DFT results

Compound & Symmetry & Functional & Result \\
\hline
Rb$_2$ThUN$_4$ & P2/m & r²SCAN & CBM effective mass 5.20 m₀ \\
orthorhombic lutetium molybdate & - & HSE & theoretical band gap E$_g$ 5.49 eV \\
TmWO$_4$Cl & P$\bar{1}$ & r²SCAN & average atomic basin volume of thulium from Bader analysis 12.5 Å^3; average atomic basin volume of tungsten from Bader analysis 11.1 Å^3; average atomic basin volume of oxygen from Bader analysis 15.8 Å^3; average atomic basin volume of chlorine from Bader analysis 30.0 Å^3 \\
Li2PbPaBr8 & P-1 & r2SCAN+rVV10 & energy separation between the spin-up and spin-down valence band maxima 1.63 eV; energy of the other spin channel's band edge above the conduction band minimum 0.34 eV \\